{"compound": "monoclinic ZrO2", "system": "(001) face, 10.6 Å film", "method": "PBE0@PBE", "electron affinity χ [eV]": 2.2, "measured": "ZrO2 (phase not stated): electron affinity 2.4 eV"}
{"compound": "Co3 Fe1", "space_group": "Pm-3m, No. 221", "system": "(111) face, 4.0 Å film", "method": "LDA", "electronic DOS in a window of about ±0.2 eV centered on the Fermi energy [states/eV per atom]": 1.356, "DOS spin polarization near E_F [%]": -76.56, "maximum local spin moment [μ_B]": 2.827}
{"compound": "Pt1 Se8 Sn2 Zr1", "space_group": "P2/m, No. 10", "method": "r2SCAN+D3(BJ)", "electron effective mass m* [m₀]": 0.48}
{"compound": "As6 B5 Ga1", "space_group": "Cm, No. 8", "system": "neutral Va_B center (site 3 of 5), 36-atom cell", "method": "PBE", "mean outward displacement of first-shell atoms from the defect site [Å]": -0.067, "maximum displacement of a host atom from its unrelaxed position [Å]": 0.385}
{"compound": "ZnCdHfSnO6", "space_group": "R3", "method": "MACE-MPA-0 (machine-learned potential)", "E_form [eV/atom]": -2.2}
{"compound": "Pb2SSe", "space_group": "P4/nmm", "method": "PBEsol", "volume [A^3/atom]": 27}
{"compound": "ordered Na0.5Li0.5O2", "space_group": "P2/m, No. 10", "system": "(110) face, 5.1 Å film", "method": "PBE+D3(BJ)", "theoretical bandgap [eV]": 0.0}
{"compound": "α-PbF2", "system": "(010) face, 7.8 Å film", "method": "rVV10", "electron affinity χ [eV]": 2.6}
{"compound": "ordered Sn0.5Ge0.5", "space_group": "Cm, No. 8", "method": "PBEsol", "electronic DOS in a window of about ±0.4 eV centered on the Fermi energy [states/eV per atom]": 0.167}
{"compound": "Se2 Ta1", "space_group": "P6_3/mmc, No. 194", "system": "sheet, 3 layers", "method": "optB88-vdW", "cleavage energy E_cl [J/m²]": 0.4}
{"compound": "C1 Hf1 N1 Zr1", "space_group": "R3m, No. 160", "system": "neutral Va_Zr center, 28-atom cell", "method": "LDA", "mean outward displacement of first-shell atoms from the defect site [Å]": 0.106, "maximum displacement of a host atom from its unrelaxed position [Å]": 0.124}
{"compound": "Hg1 Mg1 S3 Zn1", "space_group": "P3m1, No. 156", "system": "(11-20) face, 4.0 Å film", "method": "revPBE", "remark": "doubtful: it includes the strain energy of another functional's geometry", "specific surface energy [J/m²]": 0.2}
{"compound": "Ba1 O9 Sn1 Sr2 Ti2", "space_group": "P3m1, No. 156", "method": "PBE", "theoretical bandgap [eV]": 2.4}
{"compound": "ordered HgSe0.5Te0.5", "space_group": "P3m1, No. 156", "system": "(11-20) face, 11.2 Å film", "method": "PBE", "ionization potential [eV]": 5.1}
{"compound": "ordered Ge0.25Si0.75O2", "space_group": "C2/m, No. 12", "system": "F_O center (site 1 of 3), 1 in 24", "method": "PBE", "theoretical widest DOS gap near the Fermi level E_F [eV]": 2.896, "theoretical HOMO-LUMO gap [eV]": 0.000}
{"compound": "SnSi3C4", "space_group": "R3m", "system": "neutral C interstitial, 32-atom cell", "method": "PBE", "remark": "doubtful: the moment doesn't fit the electron count, so bands are partly filled on this k-mesh", "cell spin magnetic moment [μ_B]": 0.767, "maximum local spin moment [μ_B]": 0.240}